DFT results

Ta₂MnCuPt₁₂ (space group I4/mmm), under biaxial strain of +1% in the (001) plane by GGA-PBEsol -> lattice strain perpendicular to the (001) planes -1.200 %
N-Nb₂O₅, under biaxial strain of +1% in the (001) plane by HSE -> lattice strain perpendicular to the (001) planes -0.469 %
Nb₅MoSn₂ (space group P4̄m2), under biaxial strain of -3% in the (001) plane by r²SCAN -> lattice strain perpendicular to the (001) planes 2.153 %
SrFe₂Se₄ (space group I4/m), under biaxial strain of +0.8% in the (001) plane by GGA-PBEsol -> lattice strain perpendicular to the (001) planes -0.303 %
Sc₂PdSb₃ (space group P4̄m2), under biaxial strain of -0.75% in the (001) plane by r²SCAN -> lattice strain perpendicular to the (001) planes 0.686 %
BaPdGa6 (space group P4/mmm), +1% biaxial strain in the (001) plane by r²SCAN -> lattice strain perpendicular to the (001) planes -0.757 %
Au₄Zn₂Al (space group I4/mmm), under biaxial strain of +2.4% in the (001) plane by r²SCAN -> lattice strain perpendicular to the (001) planes -4.186 %
Ni₁₂In₂AlGa (space group I4/mmm), under biaxial strain of -2.4% in the (001) plane by GGA-PBEsol -> lattice strain perpendicular to the (001) planes 3.192 %